ordered Pd2Al1.5Ga1.5 (#10), 1 + 1 superlattice / SOGGA (remark: doubtful: it includes the strain energy of another functional's geometry) / formation energy from the elements -0.66 eV atom⁻¹